Computed values

α-cristobalite SiO2(101) surface with 4.9 single silanol groups per nm², band of the O-H stretch of weakly hydrogen-bonded OH bonded to Hf and Si (one mode per cell) at the reacting site after the step O-HfCl3* + MeOH → O-HfCl2(OMe)* + HCl (earlier: HfCl4 binds at O-H and loses Cl as HCl), cell area 1.6 nm² by rev-vdW-DF2 (remark: not checked against measurements; the product may have lower forms) -> infrared intensity (per cell, field normal to the surface) 2.2 km/mol